low-density amorphous InGaZnO<sub>4</sub> (5.24 g/cm³), Ga atom (bonded to 4 O; 3.21 Å from the defect) at interstitial H (charge +1; as a hydroxyl; nearest metals Zn at 2.5 Å, In at 2.7 Å, Ga at 3.2 Å, Ga at 3.4 Å and Zn at 3.5 Å)
functional: HSE06 on r²SCAN geometries
remark: such values missed their lab check; a learned potential made the glass
⁷¹Ga quadrupole coupling C_Q (eQV_zz/h): -12.7 MHz

In-Ga-Zn oxide (amorphous, 1:4:1 metal atomic ratio), Ga atom (bonded to 4 O; 3.21 Å from the defect) at an O vacancy holding two H (charge 0; as two H on metals; the missing O was bonded to 1 In and 2 Ga; nearest metals Ga at 2.1 Å, Ga at 2.4 Å, In at 2.5 Å, Ga at 2.9 Å and Ga at 3.3 Å)
functional: LAK on r²SCAN geometries
remark: such values missed their lab check; a learned potential made the glass
⁷¹Ga quadrupole coupling C_Q (eQV_zz/h): 16.8 MHz

amorphous Ga-Zn mixed oxide with a molar Ga-to-Zn ratio of 1:2, Ga atom (with a share of the trapped electrons; neighbours O at 1.83, 1.90 and 1.91 Å; nearest metal Ga at 2.46 Å; 1.74 Å from the defect) at an O vacancy holding one H (charge -1; as H on metal; the missing O was bonded to 2 Ga and 1 Zn; nearest metals Ga at 1.6 Å, Ga at 1.7 Å, Zn at 2.1 Å, Zn at 2.6 Å and Zn at 3.5 Å)
functional: HSE06 on r²SCAN geometries
remark: such values missed their lab check; a learned potential made the glass; metals trap two of the electrons, and in HSE06 such forms are almost never as stable as charge +1
⁷¹Ga quadrupole coupling C_Q (eQV_zz/h): -20.5 MHz
asymmetry parameter η of the electric field gradient tensor: 0.33

In-Ga-Zn oxide (amorphous, 2:1:2 metal atomic ratio), Ga atom (bonded to 5 O; 3.33 Å from the defect) at interstitial H (charge +1; as a hydroxyl; nearest metals Ga at 2.3 Å, Ga at 2.3 Å, Zn at 2.7 Å, In at 2.8 Å and Zn at 3.0 Å)
functional: LAK on r²SCAN geometries
remark: such values missed their lab check; a learned potential made the glass
⁷¹Ga quadrupole coupling C_Q (eQV_zz/h): 14.5 MHz

amorphous Ga-Zn oxide (Ga:Zn = 2:1), Ga atom (bonded to 4 O; 3.23 Å from the defect) at an O vacancy holding two H (charge +2; as one H on metal and a hydroxyl; the missing O was bonded to 3 Ga; nearest metals Ga at 1.6 Å, Ga at 2.0 Å, Ga at 2.3 Å, Zn at 3.1 Å and Ga at 3.2 Å)
functional: HSE06 on r²SCAN geometries
remark: such values missed their lab check; a learned potential made the glass
⁷¹Ga quadrupole coupling C_Q (eQV_zz/h): 16.7 MHz

In-Ga-Zn oxide (amorphous, 2:2:1 metal atomic ratio), Ga atom (bonded to 5 O; 3.87 Å from the defect) at interstitial H (charge +1; as a hydroxyl; nearest metals Ga at 2.3 Å, Ga at 2.5 Å, Zn at 2.6 Å, In at 2.7 Å and Zn at 3.2 Å)
functional: r2SCAN meta-GGA
remark: such values missed their lab check; a learned potential made the glass
⁷¹Ga quadrupole coupling C_Q (eQV_zz/h): -20.3 MHz
asymmetry parameter η of the electric field gradient tensor: 0.53

amorphous-phase Ga<sub>2</sub>O<sub>3</sub>, Ga atom (with a share of the trapped electrons; neighbours O at 1.89, 1.92 and 2.08 Å; nearest metal Ga at 2.54 Å; 1.28 Å from the defect) at an O vacancy holding one H (charge -1; as H on metal; the missing O was bonded to 3 Ga; nearest metals Ga at 1.3 Å, Ga at 1.6 Å, Ga at 2.6 Å, Ga at 3.5 Å and Ga at 3.5 Å)
functional: HSE06 on r²SCAN geometries
remark: such values missed their lab check; a learned potential made the glass; metals trap two of the electrons, and in HSE06 such forms are almost never as stable as charge +1
⁷¹Ga quadrupole coupling C_Q (eQV_zz/h): -34.6 MHz
asymmetry parameter η of the electric field gradient tensor: 0.75

In-Ga-Zn oxide (amorphous, 1:3:6 metal atomic ratio), Ga atom (bonded to 4 O; 3.61 Å from the defect) at an O vacancy holding one H (charge -1; as H on metal; the missing O was bonded to 2 Ga and 2 Zn; nearest metals Ga at 1.8 Å, Ga at 2.2 Å, Zn at 2.4 Å, Zn at 2.6 Å and Zn at 2.9 Å)
functional: HSE06 on r²SCAN geometries
remark: such values missed their lab check; a learned potential made the glass; metals trap two of the electrons, and in HSE06 such forms are almost never as stable as charge +1; the sign means little, as η is near 1
⁷¹Ga quadrupole coupling C_Q (eQV_zz/h): -9.7 MHz

In-Ga-Zn oxide (amorphous, 3:1:2 metal atomic ratio), Ga atom (bonded to 4 O at 1.82 to 1.87 Å) (the higher in coupling of 2 such), defect-free quenched configuration #5
functional: HSE06 on r²SCAN geometries
remark: such values missed their lab check; a learned potential made the glass
⁷¹Ga quadrupole coupling C_Q (eQV_zz/h): 12.4 MHz

amorphous In-Ga-Zn oxide (In:Ga:Zn = 1:1:2), Ga atom (bonded to 4 O; 3.56 Å from the defect) at an O vacancy holding two H (charge +2; as one H on metal and a hydroxyl; the missing O was bonded to 1 In, 1 Ga and 2 Zn; nearest metals In at 2.0 Å, Zn at 2.2 Å, Zn at 2.4 Å, Ga at 2.6 Å and Zn at 3.5 Å)
functional: LAK on r²SCAN geometries
remark: such values missed their lab check; a learned potential made the glass; includes a lasting rearrangement of the glass
⁷¹Ga quadrupole coupling C_Q (eQV_zz/h): 26.0 MHz

amorphous In-Ga-Zn oxide (In:Ga:Zn = 2:1:1), Ga atom (bonded to 5 O; 2.47 Å from the defect) at interstitial H (charge -1; as a hydroxyl; nearest metals Ga at 2.5 Å, Ga at 2.6 Å, In at 2.7 Å, In at 2.7 Å and In at 2.8 Å)
functional: LAK on r²SCAN geometries
remark: such values missed their lab check; a learned potential made the glass; metals trap two of the electrons, and in HSE06 such forms are almost never as stable as charge +1; includes a lasting rearrangement of the glass
⁷¹Ga quadrupole coupling C_Q (eQV_zz/h): 19.8 MHz

In-Ga-Zn oxide (amorphous, 4:2:3 metal atomic ratio), Ga atom (bonded to 4 O; 3.92 Å from the defect) at an O vacancy (charge 0; the missing O was bonded to 3 In; nearest metals In at 1.6 Å, In at 2.0 Å, In at 2.2 Å, Ga at 3.0 Å and Zn at 3.2 Å)
functional: r2SCAN meta-GGA
remark: such values missed their lab check; a learned potential made the glass
⁷¹Ga quadrupole coupling C_Q (eQV_zz/h): 22.9 MHz
asymmetry parameter η of the electric field gradient tensor: 0.25

In-Ga-Zn oxide (amorphous, 1:3:2 metal atomic ratio), Ga atom (bonded to 5 O; 3.46 Å from the defect) at interstitial H (charge -1; as a hydroxyl; nearest metals Zn at 2.3 Å, Ga at 2.4 Å, Ga at 2.4 Å, In at 2.8 Å and In at 3.2 Å)
functional: LAK on r²SCAN geometries
remark: such values missed their lab check; a learned potential made the glass; metals trap two of the electrons, and in HSE06 such forms are almost never as stable as charge +1; includes a lasting rearrangement of the glass
⁷¹Ga quadrupole coupling C_Q (eQV_zz/h): 9.5 MHz

amorphous In-Ga mixed oxide with a molar In-to-Ga ratio of 1:5, Ga atom (with a share of the trapped electrons; neighbours O at 1.91, 1.92 and 1.96 Å; nearest metal Ga at 2.57 Å; 1.44 Å from the defect) at an O vacancy (charge 0; the missing O was bonded to 3 Ga; nearest metals Ga at 1.4 Å, Ga at 1.5 Å, Ga at 2.3 Å, Ga at 2.7 Å and Ga at 3.4 Å)
functional: r2SCAN meta-GGA
remark: such values missed their lab check; a learned potential made the glass; includes a lasting rearrangement of the glass; the sign means little, as η is near 1
⁷¹Ga quadrupole coupling C_Q (eQV_zz/h): -16.3 MHz
asymmetry parameter η of the electric field gradient tensor: 0.90

amorphous In-Ga oxide (In:Ga = 3:1), Ga atom (bonded to 4 O; 3.96 Å from the defect) at interstitial H (charge +1; as a hydroxyl; nearest metals In at 2.5 Å, In at 2.7 Å, In at 2.7 Å, In at 2.9 Å and In at 3.0 Å)
functional: HSE06 on r²SCAN geometries
remark: such values missed their lab check; a learned potential made the glass; includes a lasting rearrangement of the glass
⁷¹Ga quadrupole coupling C_Q (eQV_zz/h): 32.2 MHz

In-Ga-Zn oxide (amorphous, 3:2:1 metal atomic ratio), Ga atom (bonded to 5 O; 3.95 Å from the defect) at an O vacancy holding one H (charge -1; as H on metal; the missing O was bonded to 2 In and 1 Zn; nearest metals In at 2.0 Å, Zn at 2.3 Å, In at 2.5 Å, Ga at 2.8 Å and Ga at 3.4 Å)
functional: HSE06 on r²SCAN geometries
remark: such values missed their lab check; a learned potential made the glass; it may ionize in a larger cell; metals trap two of the electrons, and in HSE06 such forms are almost never as stable as charge +1
⁷¹Ga quadrupole coupling C_Q (eQV_zz/h): 15.1 MHz

amorphous In-Ga mixed oxide with a molar In-to-Ga ratio of 2:1, Ga atom (bonded to 4 O at 1.81 to 1.89 Å), defect-free quenched configuration #2
functional: r²SCAN with semicore states
remark: such values missed their lab check; a learned potential made the glass
⁷¹Ga quadrupole coupling C_Q (eQV_zz/h): -17.9 MHz

amorphous In-Ga-Zn oxide (In:Ga:Zn = 4:1:1), Ga atom (bonded to 4 O at 1.83 to 1.89 Å), defect-free, quenched sample 3
functional: LAK on r²SCAN geometries
remark: such values missed their lab check; a learned potential made the glass
⁷¹Ga quadrupole coupling C_Q (eQV_zz/h): -9.0 MHz

In-Ga-Zn oxide (amorphous, 10:1:1 metal atomic ratio), Ga atom (bonded to 6 O; 2.61 Å from the defect) at interstitial H (charge -1; as a hydroxyl; nearest metals In at 2.6 Å, Ga at 2.6 Å, Ga at 2.8 Å, In at 2.8 Å and In at 3.1 Å)
functional: HSE06 on r²SCAN geometries
remark: such values missed their lab check; a learned potential made the glass; it may ionize in a larger cell; metals trap two of the electrons, and in HSE06 such forms are almost never as stable as charge +1; includes a lasting rearrangement of the glass; the sign means little, as η is near 1
⁷¹Ga quadrupole coupling C_Q (eQV_zz/h): -11.0 MHz

amorphous In-Ga oxide (In:Ga = 1:2), Ga atom (bonded to 5 O; 2.70 Å from the defect) at interstitial H (charge -1; as a hydroxyl; nearest metals Ga at 2.3 Å, Ga at 2.6 Å, Ga at 2.7 Å, In at 2.8 Å and Ga at 3.1 Å)
functional: LAK on r²SCAN geometries
remark: such values missed their lab check; a learned potential made the glass; metals trap two of the electrons, and in HSE06 such forms are almost never as stable as charge +1; includes a lasting rearrangement of the glass
⁷¹Ga quadrupole coupling C_Q (eQV_zz/h): -16.5 MHz

In-Ga-Zn oxide (amorphous, 5:1:3 metal atomic ratio), Ga atom (bonded to 4 O; 3.93 Å from the defect) at interstitial H (charge -1; as a hydroxyl; nearest metals Zn at 2.3 Å, Zn at 2.6 Å, Zn at 2.6 Å, In at 2.7 Å and Ga at 3.0 Å)
functional: LAK on r²SCAN geometries
remark: such values missed their lab check; a learned potential made the glass; it may ionize in a larger cell; metals trap two of the electrons, and in HSE06 such forms are almost never as stable as charge +1
⁷¹Ga quadrupole coupling C_Q (eQV_zz/h): 18.6 MHz

In-Ga-Zn oxide (amorphous, 3:1:1 metal atomic ratio), Ga atom (bonded to 4 O at 1.86 to 1.91 Å), defect-free quenched configuration #1
functional: r²SCAN with semicore states
remark: such values missed their lab check; a learned potential made the glass; the sign means little, as η is near 1
⁷¹Ga quadrupole coupling C_Q (eQV_zz/h): -9.7 MHz

amorphous Ga-Zn mixed oxide with a molar Ga-to-Zn ratio of 1:5, Ga atom (bonded to 4 O; 3.76 Å from the defect) at an O vacancy (charge 0; the missing O was bonded to 1 Ga and 2 Zn; nearest metals Ga at 1.6 Å, Zn at 1.7 Å, Zn at 2.4 Å, Zn at 2.8 Å and Zn at 2.8 Å)
functional: LAK on r²SCAN geometries
remark: such values missed their lab check; a learned potential made the glass
⁷¹Ga quadrupole coupling C_Q (eQV_zz/h): -13.1 MHz